[r2SCAN] MgNi2Sb [No. 225], (110) slab, top layer MgNi2Sb, then MgNi2Sb: WF = 4.1 eV
[r2SCAN] Zr5MnSb3 [No. 189], (10-11) slab, top layer Zr, then Mn: WF = 3.6 eV
[r2SCAN] Ba2FeNi2N2 [No. 64], (110) slab, top layer a half layer of Fe, then N: WF = 2.3 eV
[r²SCAN+rVV10] Ba6Bi3O [No. 36], (010) slab, top layer 2 Ba, then Ba and 2 Bi: WF = 2.1 eV
[r2SCAN] Nb7P4 [No. 12], (001) slab, top layer Nb, then Nb and P: WF = 3.4 eV
[r2SCAN] Si2BP [No. 122], (001) slab, top layer a half layer of BP, then 2 Si: WF = 5.0 eV
[r2SCAN] Sc9Ga3O2 [No. 164], (10-10) slab, top layer a half layer of Sc, then ScGaO, 2 Sc and ScGa: WF = 3.4 eV
[r2SCAN] CaCoNiSi2 [No. 119], (103) slab, top layer Co, then Si: WF = 3.8 eV